Computed values

- film of largely disordered Ti3Cd on amorphous zirconia, interfacial oxygen 7 nm⁻²: DFT-r2SCAN (remark: a learned potential made the glass) metal work function after separation from the dielectric 3.894 eV
- largely disordered BaRu on amorphous Al2O3 with 2 O/nm² between them: DFT-r2SCAN (remark: a learned potential made the glass) metal work function after separation from the dielectric 2.482 eV, W_sep (unrelaxed) 2.396 J/m^2
- film of La3Y on amorphous hafnium oxide: DFT-r2SCAN (remark: a learned potential made the glass) metal work function after separation from the dielectric 2.814 eV
- Ir3Al on amorphous ZrO2: DFT-r2SCAN (remark: a learned potential made the glass) metal work function after separation from the dielectric 4.670 eV, W_sep (unrelaxed) 2.505 J/m^2